DFT results

MACE-MPA-0 (machine-learned potential) predicts that a neutral Cu vacancy (site 3 of 3) in CdCu3O4 in P3m1 (32-atom cell, from the pure elements) has a defect formation energy of 1.53 eV. r2SCAN gives the (001) surface of BaMoS4 in I41/a (8.1 Å film) a valence band maximum below the vacuum level of 6.04 eV.